First-principles data

formula & space group & system & functional & result \\
\hline
Al8SbAs7 & F-43m & Ca on Al's site, an ordered alloy, on the 16e site with 4 As neighbours at a mean 2.48 Å & hybrid DFT (HSE06) & nearest-neighbour distance d_NN of Ca (neighbour: As), charge 0 2.78 Å; distance of the Ca atom from the lattice site, charge 0 0.20 Å; nearest-neighbour distance d_NN of Ca (neighbour: As), charge -1 2.75 Å; distance of the Ca atom from the lattice site, charge -1 0.03 Å \\
Al2SbAs & P-4m2 & Ca on Al's site, an ordered alloy & hybrid DFT (HSE06) & nearest-neighbour distance d_NN of Ca (neighbour: As), charge +1 2.78 Å; distance of the Ca atom from the lattice site, charge +1 0.50 Å; nearest-neighbour distance d_NN of Ca (neighbour: As), charge 0 2.75 Å; distance of the Ca atom from the lattice site, charge 0 0.50 Å; nearest-neighbour distance d_NN of Ca (neighbour: As), charge -1 2.76 Å; distance of the Ca atom from the lattice site, charge -1 0.41 Å \\